Computed values

rev-vdW-DF2 predicts that the reaction cyclo[CH(SiH2)CHCHCHCH]* → (Cp)* + SiH2* on Si-terminated NiSi2(111) (remark: this method missed its lab check) has a transition-state energy relative to the adsorbed reactant of 1.23 eV.

r2SCAN+rVV10 predicts that an amorphous HfO$_2$ surface with an initial OH density of 6.7 nm⁻², after uptake of 0.8 HF nm⁻² (1.20 nm² cell) (remark: a rebuilt layer, which a real surface needn't reach; one patch of a glass that a learned potential made) has a back bonds broken per computational cell of 1.

r2SCAN ΔSCF gives a Zn atom (neighbours O at 1.94, 2.06 and 2.17 Å; H at 1.61 Å; nearest metal Zn at 2.89 Å; 1.61 Å from the defect) at an O vacancy holding two H (charge 0; as two H on metals; the missing O was bonded to 2 Ga and 2 Zn; nearest metals Ga at 1.8 Å, Zn at 2.1 Å, Ga at 2.7 Å, Zn at 2.7 Å and Zn at 3.6 Å) in InGaZnO$_4$ (amorphous, low density, 5.24 g/cm³) (remark: not checked against measurements; a learned potential made the glass; includes a lasting rearrangement of the glass) a zinc 2p core-level binding energy minus its mean value in the film without defects of -0.29 eV.

vdW-DF2 predicts that atomic O adsorbed on W(110), with half a layer of O in threefold hollows (2×1) (coverage 0.88 per nm²) (remark: not checked against measurements; a bond of the surface opens) has an E$_{ads}$ (negative for stable adsorption) of -6.35 eV and an E$_{ads}$ (vs. ½ O$_2$) of -3.66 eV.

CCSD(T)//ωB97X-D3(BJ) predicts that the CCl$_2$Br + Cl⁺ + 2e⁻ channel in the electron ionization of gas-phase CCl$_3$Br has a thermodynamic energy threshold E$_{thr}$ at 0 K of 15.80 eV.

r2SCAN+rVV10 gives dichlorobis(cyclopentadienyl)hafnium adsorbed on Cu native-oxide surrogate, Cu$_2$O(100) with 5.6 bridging OH per square nanometer (1.43 nm² cell) a change in the cell's dipole moment on adsorption (positive if its positive end points outward) of 0.34 e Å, a ΔE$_{ZPE}$ of adsorption of 0.02 eV and a molar entropy of adsorption (harmonic) at 250 °C and 1 bar of -204 J/(mol K).

ωB97M-V without VV10//ωB97X-D3(BJ) predicts that gaseous NH2Cl (name: chloroamine) has a μ$_{tot}$ of 1.93 D and a static isotropic electronic polarizability α$_{iso}$ of 4.01 Å3.

B3LYP-D4/C-PCM predicts that the fifth transition state in the aqueous cleavage of the Ge-O bond of GeF3-OSiH3 (a cluster model of SiGe's oxide) by H3PO4 (3 further explicit waters, etchant at 1 mol/L, associative path; at this point: Ge-O breaks) has a d(Ge–O) for the bond to the leaving group of 2.894 angstrom and an imaginary-mode frequency ν$_i$ (magnitude) of 49 cm-1.

r2SCAN-D4//ωB97X-D3(BJ) gives the gas-phase dissociative ionization e⁻ + HtBu-amd → (CH3)2CNC(CH3)NHC(CH3)3 + CH3⁺ + 2 e⁻ (parent molecule: N,N'-di-tert-butylacetamidine) a thermodynamic energy threshold E$_{thr}$ at 0 K of 12.82 eV.

LAK with a full core hole on r2SCAN geometries gives an O atom (neighbours Zn at 1.91 Å (which has 4 O), In at 2.10 Å (5 O), Zn at 2.19 Å (5 O), In at 2.34 Å (6 O)) in a-InGaZnO (In:Ga:Zn = 5:1:3) (defect-free, quenched sample 4, 1 eV broadening, energy scale calibrated to ZnO's measured peak) (remark: such values missed their lab check; a learned potential made the glass) an O K-edge absorption threshold (taken at a cross-section of 0.25 Mb) of 531.30 eV, an O K-edge XAS centroid (528–548 eV) of 538.41 eV, a X-ray absorption peak energy E$_p$ (O K edge, 1st of 4 peaks) of 534.2 eV, an absorption peak position E$_{peak}$ at the O K edge (peak 2 of 4) of 539.2 eV, an O K-edge photoabsorption peak location (no. 3 of 4) of 541.9 eV and a position of the 4th of 4 absorption peaks at the O K edge of 543.7 eV.

rev-vdW-DF2 predicts that stepped Rh(211) with one Rh atom at a depth of 2.2 Å replaced by Ru has a z(Ru) − z(top atoms of clean surface) of -2.21 angstrom, a Ru displacement from the ideal lattice site of 0.03 angstrom, a minimum Ru–Rh interatomic distance of 2.58 angstrom, a Bader net atomic charge Q(Ru) of 0.26 e and a largest host-lattice atomic displacement u$_{max}$ of 0.02 angstrom.

harmonic transition-state theory on r2SCAN+rVV10//rev-vdW-DF2 gives Mo(NH$_3$)F$_4$* dissociation to Mo(NH$_3$)F$_3$* and F* on the Mo/N termination of β-Mo$_2$N(001) (remark: the same calculation in rev-vdW-DF2 missed its lab check on barriers; may include the slab's own magnetism) a log10 of the forward rate constant in s⁻¹ at 200 °C of -2.3, a log10 of the forward rate constant in s⁻¹ at 300 °C of 0.3 and a log10 of the forward rate constant in s⁻¹ at 400 °C of 2.2.

ωB97M-V/SMD//B3LYP-D4 with 12 explicit outer waters plus a DLPNO-CCSD(T) correction found without them gives H$_2$O uptake by the [Si(C$_2$O$_4$)(OH)$_3$]⁻ anion in aqueous solution yielding the [Si(C$_2$O$_4$)(OH)$_4$]²⁻ dianion and H⁺ (ligand, in any protonation state: oxalate) (remark: the same calculation in ωB97M-V/SMD missed its lab check; the method's mean absolute error on like measurements is 1.9 log units) a pKa value at 25 °C of 10.1.

r2SCAN+rVV10//rev-vdW-DF2 gives the reaction cyclo[C(CH)CCCCHCH]* → cyclo[C(C)CCCCHCH]* + H* on Ru(10-15) (remark: not checked against measurements) a ΔE$_r$ (each adsorbed species calculated separately) of -0.14 eV.

r2SCAN-D4//ωB97X-D3(BJ) predicts that the gas-phase dissociative ionization e⁻ + TaMeCl3 → TaCl3⁺ + CH3 + 2 e⁻ (remark: not checked against measurements) has a thermodynamic energy threshold E$_{thr}$ at 0 K of 10.21 eV.

PBEsol + Boltzmann transport with electron-phonon scattering gives antifluorite diiridium phosphide (remark: the same calculation in r2SCAN missed its lab check on Hall coefficients for a constant mean free path; the lattice has imaginary phonons at 295 K in one or more functionals) a weak-field ordinary Hall coefficient at 295 K of 1.93 ×10⁻¹⁰ m³/C and a phonon-limited Hall mobility μ$_H$ at 295 K of 46 cm² V⁻¹ s⁻¹.

DFT-r2SCAN gives an O vacancy with added NH near the interface of amorphous Al2O3 on amorphous InGaZnO4 (5.1 Å into the amorphous Al2O3 from interface 1) (remark: one site in one model; not checked against measurements) an E$_B$ vs. free NH radical, positive if bound, constant charge 0 of 7.04 eV.

r2SCAN molecular dynamics gives one impact of a neutral 15 eV Ar atom on Si(100)-(2×1), with one Cl on each dimer atom (incident along the normal, aimed at a point 0.1 Å from the middle of the widest gap between the top atoms, on a line that passes 1.90 Å from Si 1.2 Å below the top and 0.15 Å from Si 2.5 Å below the top, slab at 0 K, depths below the host's highest atom, negative above it) (remark: the total energy wasn't well conserved; one trajectory, not a mean) an increase in potential energy at t = 1.3 fs of -0.03 eV, an increase in potential energy at t = 8.9 fs of 0.03 eV, an increase in potential energy at t = 16.6 fs of 0.36 eV, an increase in potential energy at t = 24.4 fs of 1.05 eV, an increase in potential energy at t = 32.3 fs of 1.49 eV and an increase in potential energy at t = 40.4 fs of 1.13 eV.

r2SCAN+rVV10//rev-vdW-DF2 predicts that Ni(PF$_3$)$_4$ on the Ni/Si-terminated NiSi(010) surface (b < a < c setting) (remark: the same calculation in rev-vdW-DF2 missed its lab check on binding energies; the surface itself rearranges) has a harmonic ΔG$_{ads}$ at 200 °C, 10 Pa of 0.81 eV, a harmonic ΔG$_{ads}$ at 300 °C, 10 Pa of 1.08 eV and a harmonic ΔG$_{ads}$ at 400 °C, 10 Pa of 1.35 eV.

scalar-relativistic r2SCAN predicts that a two-atom system of uncharged Ge and Pb in free space (lowest electronic state found, head-on collision, by centre-of-mass energy) (remark: not checked against measurements; lacks spin-orbit coupling, which matters here) has a turning-point distance for a collision energy of 1 eV of 1.952 angstrom, a turning-point distance for a collision energy of 3 eV of 1.847 angstrom, a turning-point distance for a collision energy of 10 eV of 1.655 angstrom, a turning-point distance for a collision energy of 30 eV of 1.430 angstrom and a turning-point distance for a collision energy of 100 eV of 1.166 angstrom.

RPBE//rev-vdW-DF2 gives atomic Si adsorbed on Co/Si-terminated CoSi(100) precovered with 7.7 O per nm² (1.17 nm² cell) (remark: the same calculation in rev-vdW-DF2 missed its lab check on clean surfaces; the layer rearranges into a lower form than its reference; the layer has a lower arrangement that the search missed) a ΔE$_{form}$ (ref. SiH$_4$(g) and H$_2$(g)) of 0.16 eV and an adsorption energy difference from the bare surface (positive if weaker) of 0.21 eV.

rev-vdW-DF2 predicts that a 5-layer stack of WSe2 in AbA CaC AcA BaB AbA stacking (sites lettered from the bottom, anions in capitals) (remark: not checked against measurements) has an atom-averaged electrostatic potential of layer 2 minus that of layer 1 (counting from the bottom) of 61.1 mV, an atom-averaged electrostatic potential of layer 3 minus that of layer 2 (counting from the bottom) of 1.7 mV, an atom-averaged electrostatic potential of layer 4 minus that of layer 3 (counting from the bottom) of 51.6 mV and an atom-averaged electrostatic potential of layer 5 minus that of layer 4 (counting from the bottom) of -9.2 mV.

PBEsol ΔSCF on r2SCAN+rVV10 geometries predicts that a Hf atom (in Cl3H2HfO3Zr; bonded to 2 O and 3 Cl) of the adsorbed product of the step Zr-O-H* + HfCl4 → Zr-O-HfCl3* + HCl (earlier: ZrCl4 binds at O-H and loses Cl as HCl, then H2O replaces the grafted group's Cl with OH, releasing HCl (three times)) on OH-terminated α-cristobalite SiO$_2$(101) bearing 4.9 single Si–OH groups per square nanometer (coverage 0.61 per nm²) (remark: its lab check passed, but had no case like this; its calibration, in a metal, may not carry over; the product may have lower forms; less sure for a transition metal in a compound) has a Hf 4f7/2 binding energy (referenced to the vacuum level of the adsorbate-free surface, calibrated to one measured line) of 22.61 eV.

DFT-r2SCAN gives a Ru dopant on an Al site in wurtzite aluminum nitride (space group P6$_3$mc) (remark: the spin is unsure) an on-site magnetic moment of Ru in the +3 charge state, integrated over the PAW sphere of 1.14 μ_B, an on-site magnetic moment of Ru in the +2 charge state, integrated over the PAW sphere of 0.66 μ_B, an on-site magnetic moment of Ru in the 0 charge state, integrated over the PAW sphere of 0.68 μ_B, an on-site magnetic moment of Ru in the -2 charge state, integrated over the PAW sphere of 2.15 μ_B and an on-site magnetic moment of Ru in the -3 charge state, integrated over the PAW sphere of 1.45 μ_B.